First-principles data

beta-silicon nitride in P63/m, hexagonal, point defect Pd_Si by r²SCAN with HSE06 band edges (remark: less sure for a partly filled d or f shell; a charge may not be stable; the carriers may be the host's own; the host's gap may be too narrow) → transition level ε(2+/+) measured from the VBM 0.08 eV, transition level ε(2+/+) measured down from the CBM 5.69 eV